DFT results

Compound  Symmetry  Method  Remark  Calculated energy gap [eV]
Sr2AuZn  Amm2  vdW-DF2  doubtful: it relaxed to a cell whose proportions differ from the given one's by over 8%  0.00